{"formula": "a-InGaZnO₄", "case": "O atom (bonded to 2 In and 1 Ga; 2.60 Å from the defect) at an O vacancy holding one H (charge +1; as H on metal; the missing O was bonded to 2 Ga and 1 Zn; nearest metals Ga at 1.8 Å, Zn at 2.0 Å, Ga at 2.8 Å, Zn at 3.2 Å and In at 3.3 Å)", "xc": "r2SCAN", "remark": "not checked against measurements; a learned potential made the glass; without the cell's charged background, about 0.2 eV higher per unit of positive charge; with the core hole its sign may differ", "O 1s BE shift (initial state only) vs. mean O BE of the defect-free film [eV]": 0.55, "ΔE_B(O 1s, initial state) with respect to the same site in the defect-free cell [eV]": 0.38}